c-diindium trioxide, fluorine on the oxygen site next to nitrogen on the oxygen site, charge +1, spin 1/2, about C1 symmetry, nucleus: F with 4 In at 2.28 to 2.37 Å, part of the defect, 2.72 Å from the atom with the most spin; DFT-HSE06 (remark: in a test radical the isotropic part was over 25% off the all-electron value); principal value of A(¹⁹F) with the smallest magnitude: 13.7 MHz; intermediate-magnitude principal value of the ¹⁹F hyperfine tensor: 16.4 MHz; largest-magnitude principal value of the ¹⁹F hyperfine tensor: 86.1 MHz; core-polarization contribution to the isotropic ¹⁹F hyperfine constant: -13.5 MHz